Calculated properties

With SevenNet-l3i5 (machine-learned potential), we obtain for CdMn2ZnTe4 [R3m] a Hill-averaged shear modulus GH of 12.31 GPa, an E_VRH of 33.31 GPa, a C11 of 53.45 GPa, a C12 of 27.91 GPa, a C13 of 27.84 GPa and a C33 of 68.67 GPa. With MACE-MPA-0 (machine-learned potential), we obtain for MgCdZn2O4 [Cm] a bulk modulus B0 of 106 GPa. With GW (G0W0 from PBE), we obtain for wurtzite MgO (uniaxial [11-20] strain of +0.8%) a calculated band gap of 5.58 eV. Experimentally, unstrained MgO (Fm-3m) has a band gap of 7.77 eV. With LAK, we obtain for AgCu2Al3 [P2/m] an electronic density of states near the Fermi level (within about 0.2 eV) of 0.288 states/eV per atom. With r2SCAN+rVV10, we obtain for Ag2CoAl [Fm-3m] (remark: doubtful: it includes the strain energy of another functional's geometry) a formation energy of 0.24 eV atom⁻¹. With GGA-PBE, we obtain for Sc2BiAlO6 [R3] a theoretical density of 5.724 g/cm³, a mean NN distance of 2.021 Å, a unit-cell parameter a of 5.394 Å, a c lattice constant of 14.57 Å and an average nearest-neighbor distance at the 3-coordinate Bi site of 2.265 Å. Calculations on B2 YZn (+2% equibiaxial strain in (111), other strain components zero) with PET-MAD-S 1.6 (machine-learned potential) (remark: without LO-TO splitting) yield a highest phonon wavenumber at q = 0 (without LO–TO splitting) of 141 cm^-1. Calculations on Ga2NAs [P3m1] (at 2 GPa) with rev-vdW-DF2 yield a theoretical density of 6.048 g/cm³, a mean NN distance of 2.202 Å and a mean radius of the first coordination shell around the gallium site of 2.256 Å.